First-principles data

Au2Pd5Ca (space group I4/mmm) | r²SCAN | magnitude of the Au quadrupole coupling constant 299 MHz | highest pure quadrupole resonance frequency of gold 150 MHz
21H-carborundum (space group P3m1) | r2SCAN + SOC | n_i(900 K) 5.1e+14 cm^-3
AuMg3Y4 (space group P4/mmm) | r²SCAN | Au-site V_zz -13.2 ×10²¹ V/m² | EFG asymmetry parameter η at the Au site 0.00 | magnitude of the Au quadrupole coupling constant 175 MHz | highest pure quadrupole resonance frequency of gold 87.6 MHz
trizinc diarsenate (space group P2_1/c), O_i | r2SCAN with HSE06 band edges | zero-phonon line for hole capture in charge state -2 2.62 eV
RhPd2Pt9 (space group P4/mmm) | r2SCAN + SOC | Rh orbital moment for magnetization along the c axis 0.005 μ_B | Pd orbital moment for magnetization along the c axis -0.012 μ_B | rhodium orbital moment m_orb for S ∥ a 0.026 μ_B | palladium orbital moment m_orb for S ∥ a -0.020 μ_B
ZnPtHf2 (space group P4/mmm) | r²SCAN | Hf-site V_zz -2.49 ×10²¹ V/m² | magnitude of the Hf quadrupole coupling constant 203 MHz | highest pure quadrupole resonance frequency of hafnium 43.5 MHz | Pt-site V_zz -18.0 ×10²¹ V/m² | EFG asymmetry parameter η at the Pt site 0.00
Co2FeTi3 (space group P4/mmm) | r2SCAN + SOC | Fe orbital moment for magnetization along the c axis 0.024 μ_B | iron orbital moment m_orb for S ∥ a 0.024 μ_B
In2Ag2TeS3 (space group C2) | GW (G0W0 from r2SCAN) | calculated band gap 1.52 eV
ZrHfCa2O6 (space group P2_1/c), substitutional vanadium on the Hf site, in the growth that favours it most | r2SCAN with HSE06 band edges | defect formation energy ΔH_D,q (q = +1, E_F = E_V) -2.16 eV | defect formation energy ΔH_D,q (q = 0, E_F = E_V) 0.60 eV | defect formation energy ΔH_D,q (q = -1, E_F = E_V) 4.03 eV | defect formation energy ΔH_D,q (q = -2, E_F = E_V) 8.58 eV
TaLaBa2O6 (space group C2/m), La_Ta, in the growth that favours it most | r2SCAN with HSE06 band edges (remark: further charges may be stable) | formation energy (E_F = E_g/2) 0.49 eV
MnNiPtAl (space group I-4m2) | r2SCAN + SOC | magnetocrystalline anisotropy coefficient -0.11 MJ/m³ | magnetocrystalline anisotropy energy -0.019 meV per magnetic atom
cesium tetraperoxotantalate(V) (space group I-42m), electrons in the conduction band | HSE06 + SOC | S (300 K, doping 1e+18 cm⁻³) -596 μV/K | S (300 K, doping 1e+19 cm⁻³) -398 μV/K | S (300 K, doping 1e+20 cm⁻³) -209 μV/K | S (300 K, doping 1e+21 cm⁻³) -72 μV/K
Pt3NiK2O6 (space group R-3m) | r²SCAN | spin wave stiffness parameter D_sw 140 meV Å² | exchange stiffness constant A_ex 1.1 pJ/m
HfPd7Au4 (space group P-1) | r²SCAN | Hf-site V_zz 7.30 ×10²¹ V/m² | EFG asymmetry parameter η at the Hf site 0.16 | magnitude of the Hf quadrupole coupling constant 595 MHz | highest pure quadrupole resonance frequency of hafnium 127 MHz
Zr2CeLiN4 (space group Cmcm) | r²SCAN | average atomic basin volume of lithium from Bader analysis 2.4 Å³ | average atomic basin volume of cerium from Bader analysis 17.1 Å³ | average atomic basin volume of zirconium from Bader analysis 10.9 Å³ | average atomic basin volume of nitrogen from Bader analysis 14.1 Å³
Co7Mn2Nb3 (space group R-3m) | r2SCAN + SOC | Mn orbital moment for magnetization along the c axis 0.013 μ_B | manganese orbital moment m_orb for S ∥ a 0.018 μ_B
PdHgRb2Cl6 (space group I4/mmm) | r2SCAN+rVV10 | magnitude of the Hg quadrupole coupling constant 416 MHz | highest pure quadrupole resonance frequency of mercury 208 MHz
AuYLa2 (space group Imm2), 197Au Mössbauer spectroscopy | r²SCAN | Au quadrupole splitting -1.54 mm/s | Au-site V_zz -14.3 ×10²¹ V/m² | EFG asymmetry parameter η at the Au site 0.29
Eu2SrI6 (space group P-31m) | r2SCAN + SOC | magnetocrystalline anisotropy coefficient 0.011 MJ/m³ | magnetocrystalline anisotropy energy 0.014 meV per magnetic atom
hodgkinsonite (Zn2MnSiO6H2) | r2SCAN + SOC | Mn orbital magnetic moment (spin quantization axis along b) 0.002 μ_B | orbital moment μ_L of Mn for spins parallel to [1 0 0.55] 0.002 μ_B
Ni21U2B6 (space group Fm-3m) | r²SCAN | lowest plasmon energy ħω_pl 16.69 eV
RhFeCr2N (space group Pmm2) | r2SCAN + SOC | Fe orbital moment for magnetization along the c axis 0.038 μ_B | Fe orbital magnetic moment (spin quantization axis along b) 0.062 μ_B | Rh orbital magnetic moment (spin quantization axis along b) 0.014 μ_B
CoSrSi2 (space group R-3m) | r2SCAN + SOC | Si orbital moment for magnetization along the c axis 0.001 μ_B | cobalt orbital moment m_orb for S ∥ a 0.056 μ_B | silicon orbital moment m_orb for S ∥ a 0.003 μ_B
AuFeSb4 (space group P2_1/c), 197Au Mössbauer spectroscopy | r²SCAN | Au quadrupole splitting 0.38 mm/s | Au-site V_zz 3.53 ×10²¹ V/m² | EFG asymmetry parameter η at the Au site 0.29